DFT results

[LDA] Y3Sn7(100) slab [Cmmm], t_film = 4.4 Å (remark: doubtful): density of states within about 0.2 eV of the Fermi level = 0.382 states/eV per atom
[vdW-DF2] Cu6ZnCdSn4O12 [I4mm] (remark: doubtful: it includes the strain energy of another functional's geometry): formation energy = -0.91 eV per atom
[HSE12] ordered Sc0.5Al0.5N [P3m1]: calculated smallest direct gap = 4.764 eV
[LDA] Al2Se2Te [Immm]: density of states within about 0.4 eV of the Fermi level = 0.374 states/eV per atom